compound  space group  case  method  remark  result  lab value
PdAuSn8  C222  -  PBE  -  atomic volume 26 Å^3/atom  -
ordered Zr$_{0.25}$Ti$_{0.75}$(0001)  P6$_3$/mmc  7.0 Å thick  PBEsol  -  density of states within about 0.2 eV of the Fermi energy 1.915 states/eV per atom  -
anatase TiO2  I41/amd  (110) surface, 6.7 Å film  PET-OMat-S+D3(BJ) (machine-learned potential)  -  surface formation energy 1.6 J/m^2  TiO2 (anatase, I41/amd): mean surface energy 0.7 J/m²
Zn₃SSeTe  P3m1  -  PBEsol  -  atomic volume 23 Å^3/atom  -
ordered In$_{0.5}$Ga$_{0.5}$P$_{0.5}$As$_{0.5}$  R3m  -  PBEsol  -  unit-cell parameter a 4.068 Å; c-axis length 20.14 Å  -
K₂ReICl₅  I4mm  -  PBE  -  formation energy from the elements -1.2 eV/atom  -
rutile molybdenum dioxide(001)  P4$_2$/mnm  5.4 Å thick  PBEsol  -  surface formation energy 1.4 J/m^2  -
tin monoxide (SnO)  -  In replacing Sn (In$_\text{Sn}$) in a sheet, with 5.56% indium  PBEsol  -  work function φ 4.8 eV  -
theta-alumina(100)  -  5.8 Å thick  PBEsol+D3  doubtful: it includes the strain energy of another functional's geometry  surface formation energy 1.2 J/m^2  Al2O3 (phase not stated): mean surface energy 0.9 J/m²
ZnGeCl$_6$  -  atomically thin sheet  HSE06@PBE  -  calculated energy band gap 3.9 eV  -
Li$_2$MgZrO$_4$  I$\bar{4}$m2  -  HSE06  -  calculated energy band gap 4.7 eV  -
Cu$_2$Cd$_3$Sn$_3$O$_8$  C2  neutral vacant Sn site (Va$_\text{Sn}$) (site 1 of 2), periodic cell with 32 atoms  r²SCAN+D3(BJ)-ATM  -  calculated largest spacing between adjacent energy levels near the Fermi level 0.512 eV; calculated energy gap between occupied and unoccupied states 0.512 eV  -
ordered W$_{0.5}$Mo$_{0.5}$SeTe  P3m1  Ti replacing W (Ti$_\text{W}$), substitution level 1/4  rev-vdW-DF2  doubtful  cell spin magnetic moment 0.372 μ_B; largest atomic spin magnetic moment 0.100 μ_B  -
BiInSe3  C2/m  sheet, 1 layer  HSE06@PBE  -  E$_{vac}$ − E$_{CBM}$ 4.9 eV  -
CdGa$_4$As$_4$S(11$\bar{2}$0)  R3m  8.0 Å thick  LDA  doubtful: it includes the strain energy of another functional's geometry  surface formation energy 0.7 J/m^2  -
BNbO$_4$(110)  I4$_1$/amd  6.7 Å thick  PBE0@PBE  -  IP 9.5 eV  -
NbSiC$_2$  P3m1  Ta replacing Nb (Ta$_\text{Nb}$) (site 2 of 2), substitution level 1/8  PBE  -  substitution energy -0.2 eV  -
zinc selenide (ZnSe)  -  slab model of the (10$\bar{1}$0) surface, thickness ≈ 10 Å, S substituted for the outermost Se  HSE06  -  E$_{vac}$ − E$_{CBM}$ 3.4 eV  -
LiC(100)  Immm  10.9 Å thick  optB88-vdW  -  calculated smallest valence-to-conduction band gap at the same k-point 3.552 eV  -
ordered W$_{0.25}$Mo$_{0.75}$Te$_2$  Pm  Se replacing Te (Se$_\text{Te}$) (site 1 of 8), substitution level 1/16  vdW-DF2  -  density of states within about 0.4 eV of the Fermi energy 0.337 states/eV per atom  -
tin disulfide (SnS$_2$)  -  neutral vacant Sn site (Va$_\text{Sn}$) in a sheet, Sn-rich environment, 36 atoms per supercell  PBEsol  -  defect formation enthalpy ΔH$_f$ 4.0 eV  -
MnFe(110)  Pm$\bar{3}$m  7.8 Å thick  LDA  doubtful  surface formation energy 3.0 J/m^2  -
SrBiO$_2$Cl(100)  Cmcm  8.5 Å thick  r2SCAN  -  E$_{vac}$ − E$_{CBM}$ 3.9 eV  -
PdNiGeSi  Pmm2  -  PBEsol  -  bulk modulus K 163 GPa  -